Simulation summary

r2SCAN on r2SCAN+rVV10 geometries gives a surface Si atom (bonded to 2 Si and Ge, and to O of the adsorbate; 1.3 Å below the adsorbate-free surface's top heavy atom) beside reacted RuO4 (split into O3Ru (on Ge and Si) and O (on Si)) on Si0.5Ge0.5(100)-(2×1), with one H on each dimer atom (coverage 0.82 per nm²) (remark: one random arrangement of the alloy; other products may be lower) a ground-state partial charge on Si from Bader analysis of 1.01 e and a final-state Bader charge of Si, including the core-hole charge of -0.02 e.
r2SCAN+rVV10 predicts that the etch step (*O)3Si(CF3) + HF(g) → (*O)3SiF + CHF3(g) (HF replacing CF3) on single-silanol-terminated (101) surface of α-cristobalite SiO₂ with a hydroxyl density of 4.9 nm⁻² (in-plane cell area of 1.63 nm²) has an E_HOMO − E_vac of the slab before reaction of -8.40 eV, a position of the slab's lowest empty level prior to reaction, with the vacuum level set to zero of -1.65 eV and an out-of-plane dipole change per cell at the transition state (relative to the surface before reaction, positive outwards) of 0.20 e Å.
one-shot HSE06 on r2SCAN+rVV10 orbitals and geometries predicts that a free-standing ZrO₂ slab (parent phase: polar orthorhombic Pca21, orientation: (100), cation layers: 8) (bulk P along [001], 2 surface oxygen per face per 26 Å² cell replaced, each by 2 fluorine atoms) (remark: not checked against measurements) has a surface energy γ (mean of both faces, relative to the crystal and free HF and H2O at 0 K) of -1.1 J m-2, a total energy referenced to the monoclinic (P21/c) bulk crystal and isolated HF and H₂O at T = 0 K of -158.8 meV per cation, an energy of the uncleaved crystal above the bulk monoclinic phase (space group P21/c) of 62.4 meV per cation, an E_sub per substitution of 2 F for one O on the pristine slab, using HF and producing H₂O (negative when energetically favoured) of -1.992 eV and a Δ(E_vac − E_VBM) relative to the bare film (bulk VBM, mean of the two faces) of 1.59 eV.
PBE0-D3(BJ)//ωB97X-D3(BJ) gives the gas-phase EI fragmentation InH(NH₃) + e⁻ → [In(NH₃)]⁺ + H + 2e⁻ (remark: not checked against measurements) a thermodynamic energy threshold E_thr at 0 K of 7.41 eV.
rev-vdW-DF2 predicts that the reaction RuCp2* + H* → Ru(Cp)* + CpH* on Ru/Si-terminated CsCl-type RuSi(110) (remark: this method missed its lab check; the path may rise further; only an estimate, as no saddle converged) has a reaction barrier referenced to the separately adsorbed reactants of 0.13 eV.
LAK with a full core hole on r2SCAN geometries gives an O atom (neighbours Zn at 1.89 Å (which has 4 O), Zn at 1.95 Å (5 O), In at 2.02 Å (5 O); 3.09 Å from the defect) at an O vacancy (charge +2; the missing O was bonded to 1 In, 1 Ga and 2 Zn; nearest metals In at 2.4 Å, Zn at 2.4 Å, Ga at 2.6 Å, Zn at 3.0 Å and Zn at 3.2 Å) in InGaZnO₄ quenched into the amorphous state at 270 K ps⁻¹ (1 eV smearing, energy calibration from the experimental ZnO peak position) (remark: not checked against measurements; a learned potential made the glass) a peak absorption cross section at the oxygen K edge (1st peak out of 3) of 0.76 Mb, a σ_peak (O K-edge, 2nd of 3 peaks) of 0.59 Mb and an O K-edge XAS peak height (absolute cross section, 3rd of 3 peaks) of 0.66 Mb.
r2SCAN+rVV10 predicts that a Si atom (bonded to 3 H and N; one of 2 alike) of intact adsorbed trisilylamine on hydroxylated monoclinic HfO2(-111), with 2.3 terminal OH and 2.3 bridging OH per nm² (coverage 0.76 per nm²) has an interatomic distance between bonded Si and H atoms of 1.48 angstrom, an interatomic distance between bonded Si and N atoms of 1.78 angstrom and a height above the topmost non-hydrogen atom of the adsorbate-free surface of 1.6 angstrom.
ωB97M-V//ωB97X-D3(BJ) gives neutral loss of C₆H₆ on electron ionization of gaseous Mo(C₆H₆)₂ (products: Mo(C₆H₆)⁺ + C₆H₆ + 2 e⁻) (remark: not checked against measurements) a thermodynamic energy threshold E_thr at 0 K of 9.22 eV.
HSE06 ΔSCF on r2SCAN+rVV10 geometries predicts that a Cl atom (in Cl2Hf; bonded to Hf) of the adsorbed product of the step O-H* + O-HfCl3* → (O)2HfCl2* + HCl (earlier: HfCl4 binds at O-H and loses Cl as HCl) on hydroxylated α-Al₂O₃(0001) (15.3 bridging OH/nm²) (at a coverage of 0.73/nm²) (remark: not checked against measurements; the product may have lower forms) has a Cl 2p3/2 binding energy shift relative to Cl bonded to Hf in gas-phase HfCl₄ of -3.79 eV.
LDA predicts that Gd-doped wurtzite Al₀.₇₅Sc₀.₂₅N with Gd on 8.33% of cation sites (zero external stress, random alloy modelled by one Al₃₂Sc₁₂Gd₄N₄₈ SQS) has a c-axis longitudinal speed of sound under open-circuit conditions of 8.09 km s⁻¹.
rev-vdW-DF2 predicts that W(110) with adsorbed WO₂F₂ (remark: this method missed its lab check on binding energies) has a Gibbs adsorption energy within the harmonic approximation at 200 °C and 10 Pa of -2.36 eV, a Gibbs adsorption energy within the harmonic approximation at 300 °C and 10 Pa of -2.08 eV and a Gibbs adsorption energy within the harmonic approximation at 400 °C and 10 Pa of -1.81 eV.
rev-vdW-DF2 gives CH₃NC(CH₃)NCH₂* dissociation to CH₃NC(CH₃)NCH* + H* on the CoSi(100) surface exposing both Co and Si (remark: this method missed its lab check) a forward barrier Ea,fwd, referenced to the adsorbed reactant of 0.89 eV and a transition-state energy relative to the gas-phase reactant of -2.23 eV.